amorphous InGaZnO4, O atom (bonded to 3 Ga; 3.77 Å from the defect) at an O vacancy (charge +2; the missing O was bonded to 2 In and 1 Zn; nearest metals In at 2.0 Å, In at 2.1 Å, Zn at 2.8 Å, Zn at 3.5 Å and Ga at 3.6 Å) by HSE06 on r2SCAN geometries (remark: such values missed their lab check; a learned potential made the glass; includes a lasting rearrangement of the glass) -> quadrupole coupling C_Q of ¹⁷O 6.10 MHz